DFT results

According to PBE, the (001) surface of HfTiN₂ (hafnium titanium nitride) (space group Pmmn) (d_slab = 6.2 Å) has a mean nearest-neighbour distance of 2.117 Å, a slab thickness d between the centres of the outermost atoms of 4.431 Å and a shortest interatomic distance of 2.113 Å.
According to LDA, the (001) surface of AuBe (space group P213) (11.6 Å film) (remark: doubtful: it includes the strain energy of another functional's geometry) has a surface energy per unit area of 1.48 J m-2.
At the PBE level, MoSiC2 (space group R3m) (remark: doubtful: the average over energy may be far from the value at the Fermi level itself, and can even change the other way) shows a DOS near E_F (about ±0.4 eV) of 0.488 states/eV per atom.
According to LDA, MgZnSSe (space group P3m1) has an atomic volume of 22.0 Å^3/atom.
At the PBEsol level, In₂AlNP₂(112̄0) surface (space group P3m1) (d_slab = 3.8 Å) shows an electron affinity (EA) of 3.79 eV.
At the LDA level, a freestanding sheet of MoSeTe (space group R3m) (1 monolayer) (remark: doubtful) shows an electron affinity (EA) of 4.21 eV.
At the SevenNet-0 (machine-learned potential) level, Sb₄Te₅Se (space group Cm) shows a lowest q = 0 optical phonon frequency ν_opt (minus sign if imaginary) of 28.74 cm^-1.
At the PBEsol level, the (100) surface of Nb-W-Mo compound NbW₂Mo₃ (space group C2/m) (d_slab = 9.5 Å) shows a vacuum work function of 4.19 eV.
According to r2SCAN, the Co-Ag-Al compound CoAgAl (space group P3m1) has a DOS near E_F (about ±0.2 eV) of 0.352 states/eV per atom, an average electron speed at the Fermi level of 5.652 10⁵ m/s, a spin polarisation near the Fermi level of 0.52 % and a max. atomic spin moment m_s of 1.598 μB.
According to HSE06, a neutral vacancy on the Cd sublattice (VCd) (next to 4 S) in Cd₅HgS₅Se (space group P31m) (36-atom supercell) has a net spin magnetic moment per cell of 2 μB and a max. atomic spin moment m_s of 0.193 μB.
According to LDA, SnPbSSe (space group Pmc2₁) has a calculated widest band gap in the vicinity of the Fermi level of 0.527 eV and a calculated E_gap (HOMO-LUMO) of 0.527 eV.
According to PBEsol, a film with its surfaces parallel to the (110) planes of ScInN₂ (scandium indium nitride) (slab thickness ca. 9 Å, Miller indices {100} in the underlying cubic lattice, Y substitution at the outermost Sc positions) has a mean nearest-neighbour distance of 2.253 Å, a z_max − z_min of the atomic positions of 7.082 Å and a nearest-neighbour distance from a substitution site to the rest of the slab of 2.286 Å.
According to SevenNet-0 (machine-learned potential), ZnCd₃Se₄O₁₂ (space group P1̄) has a Hill-averaged shear modulus G_H of 22.82 GPa, a Young's modulus (Voigt–Reuss–Hill average) of 61.65 GPa, a highest zone-center phonon frequency of the computed cell of 728.4 cm^-1, a mixing enthalpy with respect to Pnma CdSeO₃ and Pnma ZnSeO₃ of 2.737 meV atom⁻¹, a Voigt-Reuss-Hill Poisson ratio ν_VRH of 0.351 and a longitudinal acoustic velocity (polycrystalline average) of 4.263 km s⁻¹.
At the MACE-MPA-0 (machine-learned potential) level, Ba₂ZrRuO₆ (barium zirconium ruthenium oxide) (space group Fm3̄m) shows a formation energy from the elements of -2.66 eV/atom.
According to PBE, In5GaPAs5 (space group Cm) has a mean separation ⟨d⟩ between arsenic and its 4 closest neighbors of 2.647 Å.
At the PBE level, a film with its surfaces parallel to the (110) planes of Fe (iron) (approximately 10 Å thick) shows a cell parameter a of 2.829 Å, a unit-cell edge length b of 4.000 Å and a mean nearest-neighbour distance of 2.450 Å.
According to PBEsol, LaPt₂GeSi (space group P4/nmm) (remark: doubtful: it includes the strain energy of another functional's geometry) has a formation energy from the elements of -1.06 eV/atom.
According to PBE+D3(BJ), a sheet of Pt3S2Se4 (space group C2/m) (2 layers) has a calculated band gap E_g of 0.40 eV.
At the LDA level, a freestanding sheet of WSSe (space group Cm) (1 monolayer) shows a conduction-band effective mass of 0.27 m_0.
According to LDA, a substitutional Au impurity at the Ag site (AuAg) (9-fold site) in Mg-Y-Ag compound MgYAg (space group P31m) (site fraction 1/9) has a DOS near E_F (about ±0.4 eV) of 0.857 states/eV per atom.
According to PET-OMat-S (machine-learned potential), the Fe-Co-Ni compound FeCoNi₂ (space group P4mm) (remark: without LO-TO splitting) has a highest phonon wavenumber at q = 0 (without LO–TO splitting) of 279 cm^-1.
At the optB88-vdW level, the (11-20) surface of TlAlPAs (space group P3m1) (6.2 Å film) (remark: doubtful: it includes the strain energy of another functional's geometry) shows a surface energy per unit area of 0.62 J m-2.
According to PBE0@PBE, the (112̄0) surface of LiBiO₃ (lithium bismuthate) (space group R3̄c) (d_slab = 10.8 Å) has an ionization energy of 9.09 eV.
According to PET-OMAD-S (machine-learned potential), Si₂C (disilicon carbide) (space group C222₁) has an atomic volume of 12.1 Å^3/atom.